| crystal | space group | system | method | remark | result | measured |
|---|---|---|---|---|---|---|
| orthorhombic O6P2Pd | Pmna | +3% uniaxial strain along [100], other dimensions held | HSE06 | - | frequency of the lowest Γ-point optical mode (negative values denote imaginary frequencies) 48.53 cm⁻¹ | - |
| monoclinic BiLaNa2S3Te | Pm | -0.5% uniaxial strain along [001] | PBEsol | - | frequency of the lowest Γ-point optical mode (negative values denote imaginary frequencies) 48.36 cm⁻¹; average high-frequency dielectric constant 7.624; zero-frequency electronic refractive index (directional average) 2.761 | - |
| MnCu2Al | Fm-3m | on the lattice of MnNi2Al | r²SCAN | - | net magnetization 0.92 Bohr magnetons per atom | unstrained MnCu2Al (Heusler, Fm-3m): saturation moment per atom = 1 μB |
| A15 Ta3Au | Pm-3n | - | HSE12 | without LO-TO splitting | top zone-centre optical mode 265 cm⁻¹ | - |
| cubic I2K6OS | Fm-3m | - | RS-DDH | - | calculated band gap Eg 3.55 eV | - |
| orthorhombic GePdSiV | Pmn21 | on the lattice of HfPdGeSi | PBEsol | - | density of states within about 0.2 eV of the Fermi energy 1.062 states/eV per atom; spin polarization P close to the Fermi level 49.29 %; largest local spin magnetic moment μ_spin 0.927 Bohr magnetons | - |
| hexagonal GaLaPd2 | P63/mmc | on the lattice of ScPd2Ga | r²SCAN | - | avg. NN distance rNN 2.629 Å; mean bond length between the La site and its 8 nearest neighbours 2.858 Å | - |
| orthorhombic HfN4TaTi2 | Cmmm | on the lattice of HfZrTi2N4 | PBEsol | - | density of states within about 0.2 eV of the Fermi energy 0.437 states/eV per atom | - |
| monoclinic Ge2Ru | C2/m | +1% uniaxial strain along [100] | r2SCAN+rVV10 | - | V/N 15.5 Å³ per atom | - |
| tetragonal Mg5Ti3 | I4/mmm | - | vdW-DF2 | - | enthalpy of formation 0.16 eV atom⁻¹ | - |
| tetragonal AgAuCu2 | I4/mmm | - | PET-MAD-S 1.6 (machine-learned potential) | - | enthalpy of formation 0.02 eV atom⁻¹ | - |
| monoclinic AlAs4GaIn2 | Cm | - | r2SCAN+D3(BJ) | - | calculated band gap Eg 0.68 eV | - |
| orthorhombic C3NbTaW | Fmm2 | - | r²SCAN | - | calculated band gap Eg 0.00 eV | - |
| SnPb4Si3 | Amm2 | - | HSE06 | - | enthalpy of formation 0.39 eV atom⁻¹ | - |
| rhombohedral BaN2Sn2 | R-3m | - | rev-vdW-DF2 | - | frequency of the lowest Γ-point optical mode (negative values denote imaginary frequencies) 64.13 cm⁻¹ | - |
| trigonal Pb5S4Se2Sn | P-3m1 | - | SevenNet-l3i5 (machine-learned potential) | - | K0 51 GPa | - |
| ThSe2Cl2 | C2/m | +1.5% biaxial strain in the (001) plane | MACE-MPA-0+D3(BJ) (machine-learned potential) | without LO-TO splitting | top zone-centre optical mode 242 cm⁻¹ | - |
| cubic C | Fd-3m | - | HSE06 | - | calculated band gap Eg 5.38 eV | band gap = 5.4 eV (diamond, 0 K) |
| In3Al2NSb4 | Imm2 | - | rMS-RPBEl | - | density of states within about 0.2 eV of the Fermi energy 0.076 states/eV per atom | - |
| NbWTiO9 | P3m1 | on the lattice of NbWIrO9 | r²SCAN | doubtful | density of states within about 0.4 eV of the Fermi energy 0.402 states/eV per atom; largest local spin magnetic moment μ_spin 0.555 Bohr magnetons | - |
| orthorhombic Al4As4GaSb | Imm2 | - | PBEsol | - | longitudinal acoustic velocity (polycrystalline average) 5.305 km/s; transverse wave speed cT in a polycrystalline solid 2.997 km/s; Debye characteristic temperature from elastic data 344.0 K | - |
| rhombohedral AlN5Sb4 | R3m | - | optB86b-vdW | - | calculated band gap Eg 0.16 eV | - |
| orthorhombic BiHgNa2 | Cmcm | - | r²SCAN | without LO-TO splitting | top zone-centre optical mode 178 cm⁻¹ | - |
| K2V2Br5Cl | Amm2 | on the lattice of Rb2V2Br5Cl | PBEsol | - | largest local spin magnetic moment μ_spin 2.519 Bohr magnetons | - |
| hexagonal GeSi2Ta6 | P-62m | - | HSE06 | - | V/N 16.5 Å³ per atom | - |
| monoclinic Na2O4SbY | P2/m | - | r2SCANh | - | calculated smallest direct gap 2.693 eV | - |
| rhombohedral BaP2Ti | R-3m | - | PBEsol | - | V/N 21.7 Å³ per atom | - |
| ZrIr2Ga | I4/mmm | - | MACE-MPA-0 (machine-learned potential) | - | polycrystalline shear modulus in the Voigt-Reuss-Hill approximation 75.78 GPa; Young's modulus (Voigt–Reuss–Hill average) 203.9 GPa; elastic constant C11 283.7 GPa; elastic constant C12 196.7 GPa; elastic constant C13 186.8 GPa; elastic constant C33 275.1 GPa | - |
| hexagonal N3NbRuZr | P6322 | - | PBEsol | doubtful | room-temperature resistivity 83.9 uOhm cm | - |
| rhombohedral MgTe | R3m | at 0.5 GPa | TASK | - | calculated band gap Eg 4.66 eV | MgTe (phase not stated) at ambient pressure: band gap = 3.6 eV |
| tetragonal Ba2Cl2FH | P-4m2 | - | r²SCAN | - | total (electronic + ionic) dielectric constant 8.4 | - |
| PdCuGa2 | Fm-3m | - | PBEsol | - | V/N 13.8 Å³ per atom | - |